Simulation summary

Compound & Space group & Theory & Result \\
\hline
WLaB₄ & Pbam & r2SCAN meta-GGA & incompressibility 202 GPa \\
MgCa₃Te₄ & P4/mmm & r²SCAN shifted to the HSE06 gap + spin-orbit coupling & calculated absorption onset energy minus bandgap 0.66 eV; lowest photon energy with direct absorption coefficient α_dir ≥ 10 μm⁻¹ 3.42 eV; absorption coefficient at 589 nm from direct transitions 0.027 per μm; ideal PCE at 0.5 μm absorber thickness (direct transitions only) 9.8 % \\